Computed values

cobalt germanide Co5Ge (space group Cmmm) by r2SCAN -> ρ 8.97 g cm⁻³, E_hull (compound itself excluded from the hull) 69 meV per atom, cohesive energy per atom 4.55 eV/atom, DOS at EF 0.60 per eV per atom
Ca2Si2AsP3 (space group Cmm2) by r2SCAN -> ρ 2.59 g cm⁻³, E_hull (compound itself excluded from the hull) 337 meV per atom, cohesive energy per atom 3.79 eV/atom
BaICl (space group Pnma) by r²SCAN+rVV10 -> ρ 4.18 g cm⁻³, E_hull (compound itself excluded from the hull) 121 meV per atom, cohesive energy per atom 4.16 eV/atom [observed: BaICl (Pnma): density = 4.6 g/cm³ (Eu-doped)]
Sr3PN (space group Pm-3m) by r2SCAN -> ρ 3.97 g cm⁻³, E_hull (compound itself excluded from the hull) 63 meV per atom, cohesive energy per atom 3.69 eV/atom
lanthanum copper iron oxide La2CuFeO6 (space group P2_1/c) by r2SCAN -> ρ 6.96 g cm⁻³, E_hull (compound itself excluded from the hull) -25 meV per atom, cohesive energy per atom 5.90 eV/atom
barium platinum boride Ba2PtB10 (space group Pbam) by r2SCAN -> ρ 6.28 g cm⁻³, E_hull (compound itself excluded from the hull) 108 meV per atom, cohesive energy per atom 5.92 eV/atom
silver magnesium tin selenide Ag2MgSnSe4 (space group P-42m) by r2SCAN -> ρ 5.11 g cm⁻³, E_hull (compound itself excluded from the hull) 18 meV per atom, cohesive energy per atom 3.18 eV/atom
η-carbide Mn3Mo3C by r2SCAN -> ρ 8.52 g cm⁻³, E_hull (compound itself excluded from the hull) 11 meV per atom, cohesive energy per atom 4.93 eV/atom, DOS at EF 0.52 per eV per atom